{"formula": "single Ga adatom on a MoTe2 monolayer", "xc": "DFT-PBEsol", "remark": "the same calculation in r2SCAN+rVV10 missed its lab check on metal adatoms", "adatom adsorption energy, E_ads = E(slab+atom) − E(slab) − E(atom) [eV]": -1.462}
{"formula": "HBr adsorbed on hydroxylated α-Al2O3(1-102), with 4.1 terminal OH and 4.1 bridging OH per nm²", "case": "coverage 0.82 per nm², intact", "xc": "HSE06-D3//r2SCAN+rVV10", "remark": "not checked against measurements; at best metastable, as a reacted form is lower in r2SCAN+rVV10", "adsorption energy, negative when adsorption is favourable [eV]": -0.47}
{"formula": "Ni(acac)2 adsorbed on Al/Ni-terminated NiAl(110) precovered with 7.3 CH3 per nm²", "case": "1.64 nm² cell, acac: acetylacetonate", "xc": "RPBE//rev-vdW-DF2", "remark": "a rough estimate, and no saddle", "penetration barrier through the adlayer, relative to the gas-phase molecule [eV]": 2.51}
{"formula": "Ca-doped polar orthorhombic HfO2 (Pca2₁) with Ca on 6.25% of cation sites and charge-compensating vacancies on 3.12% of O sites", "case": "(111) film at 0% biaxial strain, one quasi-random Hf30Ca2O62 cell", "xc": "r2SCAN+rVV10", "mean bond distance of Ca to its bonded neighbours [Å]": 2.303}
{"formula": "α-cristobalite SiO2(101) surface with a single-silanol density of 4.9 nm⁻²", "case": "reaction O-H* + ReF6 → O-ReF5* + HF (first ligand exchange), 1.63 nm² cell", "xc": "transition-state theory on HSE06-D3(BJ)//r2SCAN+rVV10", "remark": "r2SCAN+rVV10 missed its lab check on barriers", "log10[k(300 °C)/s⁻¹], starting from the adsorbed state": 5.6, "log10[k(400 °C)/s⁻¹], starting from the adsorbed state": 6.3}
{"formula": "RuF5* → RuF4* + F* on Ru/Si-terminated RuSi(110) (CsCl-type) with 10.3 F per nm² already adsorbed", "case": "0.97 nm² cell", "xc": "r2SCAN+rVV10//rev-vdW-DF2", "remark": "the same calculation in rev-vdW-DF2 missed its lab check on clean surfaces' barriers; the surface itself rearranges; the layer rearranges into a lower form than its reference; an adsorbed state may be short-lived; the layer has a lower arrangement that the search missed; counts from the reactant's rearranged layer; the top may be too high, as its layer is in a higher form than the reactant's; the search may have missed a lower arrangement of the layer; may include a further rebuilding of the surface; the layer is metastable; no saddle was found on the path", "maximum energy along the proposed reaction path, relative to the adsorbed reactant [eV]": 0.36}
{"formula": "MgO", "case": "Fe-for-Mg substitution, net spin 4 μB at charge 0 and 3 μB at charge -1", "xc": "DD-r2SCAN", "remark": "such values missed their lab check", "vertical optical transition energy for electron ionization at q = -1 [eV]": 2.47, "vertical emission energy for recombination of a valence band hole with the defect in charge state -1 [eV]": 6.15}
{"formula": "bare (10-10)-oriented β-Si3N4 surface", "case": "Br atom (bonded to Si of the surface) of reacted HBr (split into Br (on Si) and H (on N)), coverage 0.76 per nm²", "xc": "HSE06 ΔSCF on r2SCAN+rVV10 geometries", "remark": "its lab check passed, but had no case like this; other products may be lower", "Br 3d5/2 core-level binding energy (CLBE, from the surface's pre-adsorption vacuum level, aligned to one measured peak) [eV]": 75.54}